Calculated properties

formula  symmetry  case  functional  result  experimental value
Mo6Co5Si7  C2/m  -  r2SCAN  density 8.13 g/cm³; energy above competing phases 22 meV/atom; cohesive energy 5.42 eV/atom; states at Fermi level 0.58 per eV per atom  -
YAg3Sb2  P4/nmm  -  r2SCAN+rVV10  density 8.31 g/cm³; cohesive energy 3.71 eV/atom; states at Fermi level 0.183 per eV per atom  -
B2As  C2/m  -  r2SCAN+rVV10  density 4.20 g/cm³; energy above competing phases 15 meV/atom; cohesive energy 5.37 eV/atom  -
Cu2RuO3  C2/m  -  r2SCAN  density 6.78 g/cm³; energy above competing phases 92 meV/atom; cohesive energy 4.53 eV/atom; states at Fermi level 0.19 per eV per atom  -
LiCuNi3O8  R-3m  -  r2SCAN+U  density 4.69 g/cm³; energy above competing phases 80 meV/atom  -
AgCu2PO4  P2/c  -  r2SCAN+rVV10  density 5.39 g/cm³; energy above competing phases 112 meV/atom; cohesive energy 4.57 eV/atom  -
Ba3Ni3As4  C2/m  ISPIN = 1  r2SCAN  density 5.99 g/cm³; cohesive energy 4.00 eV/atom; states at Fermi level 0.595 per eV per atom  -
NiV2O5  C2/c  -  r2SCAN+U  density 4.94 g/cm³; energy above competing phases 7 meV/atom  -
Ag2CuSbO4  Cmmm  -  r2SCAN+rVV10  density 6.85 g/cm³; energy above competing phases 172 meV/atom; cohesive energy 3.86 eV/atom; states at Fermi level 0.13 per eV per atom  -
La2PdIrO6  Pbca  -  r2SCAN  density 7.95 g/cm³; energy above competing phases 93 meV/atom; cohesive energy 5.83 eV/atom  -
molybdenum(V) fluoride  C2/m  -  r2SCAN+U+rVV10  density 3.96 g/cm³; energy above competing phases -5 meV/atom  density = 3.44 g/cm³ (monoclinic)
ZrVO3  Pna2_1  -  r2SCAN+U  density 5.58 g/cm³; energy above competing phases 68 meV/atom  -